Calculated properties

Calculations on the (0 1 0) potassium sulfamate surface (space group Pbcm) (top layer 2 O, then 2 H, from the bulk band edges) with r²SCAN yield an ionization energy of 7.46 eV.

With r2SCAN+U, we obtain for the (001) surface of CoTa2O6 (space group P42/mnm) (ending in half a plane of CoO2 over TaO2, from the bulk band edges) an ionization energy of 6.73 eV.

Calculations on the (1 1 0) Bi2TiO5 surface (space group Cmc2_1) (top layer Bi, then O, from the bulk band edges) with r²SCAN yield an ionization energy of 5.45 eV.

With HSE06, we obtain for the (001) surface of Cu2ZnSiSeS3 (space group Cm) (ending in half a plane of Cu over 2 S, from the bulk band edges) an ionization energy of 5.45 eV.